unsupported (-101) nanosheet comprising 8 cationic layers of m-Hf0.5Zr0.5O2 (P21/c), hafnium planes alternating with zirconium planes, each surface carrying 3 NH in place of 3 O per 35 Å² cell
functional: r²SCAN+rVV10
remark: not checked against measurements
polar displacement of the cations relative to the anions in the film's middle (in-plane magnitude): 0.059 Å
polar displacement of the cations relative to the anions in the film's middle (out-of-plane magnitude): 0.000 Å

unsupported (010) nanosheet comprising 6 cationic layers of m-HfO2 (P21/c), 26 Å² surface cell with 1 O chemisorbed on each side of the slab in a peroxide configuration
functional: r²SCAN+rVV10
remark: not checked against measurements
polar displacement of the cations relative to the anions in the film's middle (in-plane magnitude): 0.056 Å
polar displacement of the cations relative to the anions in the film's middle (out-of-plane magnitude): 0.000 Å

unsupported (001) nanosheet comprising 3 cationic layers of m-ZrO2 (P21/c), adsorbate-free
functional: r²SCAN+rVV10
remark: not checked against measurements; it may have no barrier to the lower form; only metastable
polar displacement of the cations relative to the anions in the film's middle (in-plane magnitude): 0.039 Å
polar displacement of the cations relative to the anions in the film's middle (out-of-plane magnitude): 0.006 Å

free-standing (110) film of 5 cation layers cut from zinc blende (F-43m) GaN, indices defined for lattice constants 4.5, 4.5, 4.5 Å, nothing adsorbed
functional: r²SCAN+rVV10
remark: not checked against measurements
polar displacement of the cations relative to the anions in the film's middle (in-plane magnitude): 0.046 Å
polar displacement of the cations relative to the anions in the film's middle (out-of-plane magnitude): 0.000 Å

free-standing TiO2 in the rutile structure (P42/mnm, (001) slab, thickness = 7 cation layers), adsorbate-free
functional: r²SCAN+rVV10
remark: not checked against measurements
polar displacement of the cations relative to the anions in the film's middle (in-plane magnitude): 0.113 Å
polar displacement of the cations relative to the anions in the film's middle (out-of-plane magnitude): 0.000 Å